Computed values

| crystal | symmetry | system | method | remark | result | experiment |
|---|---|---|---|---|---|---|
| fcc Fe | - | - | PET-OMat-S (machine-learned potential) | not the ground state | Voigt–Reuss–Hill shear modulus 99.36 GPa; polycrystalline Young's modulus (Hill) 227.0 GPa; C11 165.3 GPa; C12 76.02 GPa; C44 168.4 GPa; Voigt-Reuss-Hill Poisson ratio ν_VRH 0.142 | Young's modulus = 120 GPa (austenite (fcc), 1185 K, dynamic technique), C11 = 154 GPa (γ (fcc), single crystal, 1428 K, adiabatic, approximate), C12 = 122 GPa (γ (fcc), single crystal, 1428 K, adiabatic, approximate), C44 = 77 GPa (fcc, 1428 K); Fe (bcc, Im-3m): shear modulus = 81.6 GPa; Fe (α): Poisson's ratio = 0.29 (298 K, isotropic solid) |
| ordered In₀.₂₅Ga₀.₇₅As | P3m1 | - | PET-OMat-S (machine-learned potential) | - | Voigt–Reuss–Hill shear modulus 32.26 GPa; polycrystalline Young's modulus (Hill) 81.15 GPa; C11 101.1 GPa; C12 39.30 GPa; C13 25.10 GPa; C33 121.1 GPa | - |
| WV₃O₈ | Pmmm | - | PET-OMat-S (machine-learned potential) | doubtful: it relaxed to a cell whose proportions differ from the given one's by over 8% | Voigt–Reuss–Hill shear modulus 88.23 GPa; polycrystalline Young's modulus (Hill) 231.0 GPa; Voigt-Reuss-Hill Poisson ratio ν_VRH 0.309; aggregate compressional wave velocity VP 7.366 km/s; shear sound speed (polycrystalline) 3.873 km/s; θD from elastic constants 581.0 K | - |
| ordered Cs₀.₅Rb₀.₅LuSe₂ | P1̄ | P1̄ ordered phase | SevenNet-l3i5 (machine-learned potential) | - | Voigt–Reuss–Hill shear modulus 20.44 GPa; polycrystalline Young's modulus (Hill) 51.38 GPa; highest Γ-point phonon frequency of the simulation cell 164.9 cm^-1; ΔE relative to the C2/m configuration 0.702 meV per atom | - |
| wurtzite LiCl | - | - | PBEsol+U | - | Voigt–Reuss–Hill shear modulus 7.71 GPa; polycrystalline Young's modulus (Hill) 21.05 GPa; C11 36.59 GPa; C12 22.09 GPa; C13 20.34 GPa | LiCl (NaCl structure, Fm-3m): Young's modulus = 47.97 GPa (polycrystal, 298 K, Voigt-Reuss-Hill average of single-crystal constants, from single-crystal elastic constants); LiCl (rock salt, Fm-3m): shear modulus = 19.23 GPa (295 K, Hill average of single-crystal constants, ultrasonic pulse) |
| AlWMo | I4mm | - | PET-OMat-S (machine-learned potential) | - | Voigt–Reuss–Hill shear modulus 80.38 GPa; polycrystalline Young's modulus (Hill) 211.4 GPa; C11 280.4 GPa; C12 155.4 GPa; C13 148.8 GPa; C33 249.6 GPa | - |
| ordered SrAgAs₀.₅Sb₀.₅ | P6̄m2 | - | PET-MAD-S 1.6 (machine-learned potential) | - | Voigt–Reuss–Hill shear modulus 30.41 GPa; polycrystalline Young's modulus (Hill) 75.21 GPa; C11 111.8 GPa; C12 42.15 GPa; C13 21.29 GPa; C33 61.62 GPa | - |
| ordered GaSb₀.₇₅P₀.₂₅ | P4̄3m | - | WC | - | Voigt–Reuss–Hill shear modulus 33.13 GPa; polycrystalline Young's modulus (Hill) 82.87 GPa; C11 87.02 GPa; C12 39.50 GPa; C44 41.41 GPa; Voigt-Reuss-Hill Poisson ratio ν_VRH 0.250 | - |
| Ba₂SbF | P4/mmm | - | SevenNet-0 (machine-learned potential) | - | Voigt–Reuss–Hill shear modulus 13.12 GPa; polycrystalline Young's modulus (Hill) 34.29 GPa; C11 54.62 GPa; C12 25.99 GPa; C13 14.23 GPa; C33 49.80 GPa | - |
| CdTe | - | - | r²SCAN | - | Voigt–Reuss–Hill shear modulus 14.07 GPa; polycrystalline Young's modulus (Hill) 37.82 GPa; C11 51.66 GPa; C12 34.62 GPa; C44 19.70 GPa | shear modulus = 14.2 GPa, Young's modulus = 36.52 GPa (cubic), C11 = 53.51 GPa (zincblende, 298 K), C12 = 37.4 GPa (zinc blende, 298 K), C44 = 19.6 GPa (zincblende, 77 K) |
| CuPt-ordered In₀.₅Ga₀.₅P | - | - | MACE-MPA-0 (machine-learned potential) | - | Voigt–Reuss–Hill shear modulus 34.01 GPa; polycrystalline Young's modulus (Hill) 87.85 GPa; C11 117.7 GPa; C12 46.79 GPa; C13 42.12 GPa; C33 135.6 GPa | - |
| ordered Cd₀.₅Hg₀.₅WO₄ | P2 | - | PET-OMAD-S (machine-learned potential) | - | Voigt–Reuss–Hill shear modulus 27.33 GPa; polycrystalline Young's modulus (Hill) 76.14 GPa; Voigt-Reuss-Hill Poisson ratio ν_VRH 0.393; aggregate compressional wave velocity VP 4.208 km/s; shear sound speed (polycrystalline) 1.766 km/s; θD from elastic constants 254.4 K | - |
| ordered W₀.₅Mo₀.₅STe | P6̄m2 | - | LDA | - | Voigt–Reuss–Hill shear modulus 40.10 GPa; polycrystalline Young's modulus (Hill) 97.47 GPa; C11 179.7 GPa; C12 64.64 GPa; C13 14.48 GPa; C33 60.43 GPa | - |
| ScGa₂AlO₆ | R3 | - | MACE-MPA-0 (machine-learned potential) | - | Voigt–Reuss–Hill shear modulus 84.66 GPa; polycrystalline Young's modulus (Hill) 220.3 GPa; C11 347.3 GPa; C12 159.6 GPa; C13 103.6 GPa; C33 266.4 GPa | - |
| Fe₂PtPd₅ | P4/mmm | - | PET-OMat-S (machine-learned potential) | - | Voigt–Reuss–Hill shear modulus 68.27 GPa; polycrystalline Young's modulus (Hill) 178.4 GPa; C11 209.1 GPa; C12 129.5 GPa; C13 125.4 GPa; C33 205.3 GPa | - |
| Sr₂SnTiO₆ | P4/mmm | - | PBEsol | - | Voigt–Reuss–Hill shear modulus 102.4 GPa; polycrystalline Young's modulus (Hill) 255.9 GPa; C11 306.6 GPa; C12 114.0 GPa; C13 93.49 GPa | - |
| ordered In₀.₅Ga₀.₅Se₀.₇₅Te₀.₂₅ | P3m1 | - | PBE+D3(BJ) | - | Voigt–Reuss–Hill shear modulus 16.30 GPa; polycrystalline Young's modulus (Hill) 40.89 GPa; C11 70.08 GPa; C12 20.90 GPa; C13 12.81 GPa | - |
| WZ InP | - | - | GFN1-xTB (tight binding) | - | Voigt–Reuss–Hill shear modulus 25.06 GPa; polycrystalline Young's modulus (Hill) 66.93 GPa; C11 102.3 GPa; C12 53.15 GPa; C13 43.21 GPa; C33 126.7 GPa | InP (F-43m): shear modulus = 33 GPa, Young's modulus = 89 GPa |
| WMoPt2 | Pmm2 | - | MACE-MPA-0 (machine-learned potential) | - | Voigt–Reuss–Hill shear modulus 135.9 GPa; polycrystalline Young's modulus (Hill) 355.7 GPa; Voigt-Reuss-Hill Poisson ratio ν_VRH 0.309; aggregate compressional wave velocity VP 5.200 km/s; shear sound speed (polycrystalline) 2.733 km/s; θD from elastic constants 366.6 K | - |
| zinc-blende InN | - | - | PBEsol | - | Voigt–Reuss–Hill shear modulus 51.06 GPa; polycrystalline Young's modulus (Hill) 135.8 GPa; C11 168.8 GPa; C12 114.7 GPa; C44 78.02 GPa; Voigt-Reuss-Hill Poisson ratio ν_VRH 0.330 | - |
| TaW₃Si₃Ge | Pmm2 | - | PET-MAD-S 1.6 (machine-learned potential) | - | Voigt–Reuss–Hill shear modulus 60.57 GPa; polycrystalline Young's modulus (Hill) 164.7 GPa | - |
| ZrCu₂Hg | Fm3̄m | - | MACE-MPA-0 (machine-learned potential) | - | Voigt–Reuss–Hill shear modulus 48.42 GPa; polycrystalline Young's modulus (Hill) 128.0 GPa; C11 150.6 GPa; C12 104.6 GPa; C44 79.26 GPa; Voigt-Reuss-Hill Poisson ratio ν_VRH 0.322 | - |
| Ir2CoNiAl4 | P4/mmm | - | PET-OMat-S (machine-learned potential) | - | Voigt–Reuss–Hill shear modulus 55.09 GPa; polycrystalline Young's modulus (Hill) 150.8 GPa; C11 211.3 GPa; C12 199.5 GPa; C13 156.3 GPa; C33 277.0 GPa | - |
| Zr₂CO | Fd3̄m | - | SevenNet-0 (machine-learned potential) | - | Voigt–Reuss–Hill shear modulus 79.30 GPa; polycrystalline Young's modulus (Hill) 209.2 GPa; highest Γ-point phonon frequency of the simulation cell 567.5 cm^-1; ΔE relative to the R3̄m configuration 6.582 meV per atom | - |
| Mg₃Hg₂ZnS₆ | P3m1 | - | PET-OMAD-S (machine-learned potential) | - | Voigt–Reuss–Hill shear modulus 16.64 GPa; polycrystalline Young's modulus (Hill) 45.64 GPa; C11 82.07 GPa; C12 50.29 GPa; C13 43.65 GPa; C33 93.75 GPa | - |
| NbAu | P4/nmm | - | MACE-MPA-0 (machine-learned potential) | - | Voigt–Reuss–Hill shear modulus 35.17 GPa; polycrystalline Young's modulus (Hill) 97.35 GPa; C11 190.1 GPa; C12 138.6 GPa; C13 126.7 GPa; C33 137.9 GPa | - |
| ordered CdSe₀.₂₅Te₀.₇₅ | P4̄m2 | - | Stillinger-Weber (force field) | - | Voigt–Reuss–Hill shear modulus 21.96 GPa; polycrystalline Young's modulus (Hill) 56.66 GPa; C11 76.20 GPa; C12 25.15 GPa; C13 33.65 GPa; C33 68.30 GPa | - |
| ordered Hg₀.₅Zn₀.₅S₀.₅Te₀.₅ | R3m | - | MACE-MPA-0 (machine-learned potential) | - | Voigt–Reuss–Hill shear modulus 12.05 GPa; polycrystalline Young's modulus (Hill) 32.63 GPa; C11 50.33 GPa; C12 26.45 GPa; C13 27.41 GPa; C33 81.35 GPa | - |
| TiO₂ | P3₂21 | - | rigid-ion Morse (force field) | - | Voigt–Reuss–Hill shear modulus 17.80 GPa; polycrystalline Young's modulus (Hill) 50.11 GPa; C11 119.8 GPa; C12 64.69 GPa; C13 81.01 GPa; C33 121.1 GPa | TiO2 (rutile, P42/mnm): shear modulus = 108.1 GPa (isotropic polycrystalline average), Young's modulus = 290 GPa |
| Ca₃AsCl₃ | Pm3̄m | - | r²SCAN | - | Voigt–Reuss–Hill shear modulus 28.30 GPa; polycrystalline Young's modulus (Hill) 69.23 GPa; C11 98.44 GPa; C12 13.31 GPa; C44 21.41 GPa | - |
| ordered Nb₀.₅Ta₀.₅C | P4/mmm | - | SevenNet-l3i5 (machine-learned potential) | - | Voigt–Reuss–Hill shear modulus 162.3 GPa; polycrystalline Young's modulus (Hill) 414.5 GPa; C11 513.5 GPa; C12 276.7 GPa; C13 136.2 GPa; C33 663.6 GPa | - |
| KScZr2O6 | Amm2 | - | MACE-MPA-0 (machine-learned potential) | - | Voigt–Reuss–Hill shear modulus 30.78 GPa; polycrystalline Young's modulus (Hill) 85.11 GPa; Voigt-Reuss-Hill Poisson ratio ν_VRH 0.383; aggregate compressional wave velocity VP 6.303 km/s; shear sound speed (polycrystalline) 2.747 km/s; θD from elastic constants 376.5 K | - |